Computed values

Crystal; Case; Theory; Remark; Activation barrier relative to the adsorbed state [eV]; ETS relative to separated reactants [eV]; Barrier for the back reaction of the adsorbed products [eV]; ΔE‡_overall, largest rise from any state to a subsequent one, desorption step included [eV]
α-cristobalite SiO2(101) with 4.9 single silanols per nm²; "reaction O-Ni(C5H5)* + NH3 → O-Ni(NH2)* + CpH (co-reactant's ligand exchange; following O-H* + NiCp2 → O-Ni(C5H5)* + CpH; the grafted Ni is bonded to one O of the surface), 1.63 nm² cell"; RPBE//r2SCAN+rVV10; r2SCAN+rVV10 missed its lab check on barriers; 2.24; 1.81; 0.67; 2.24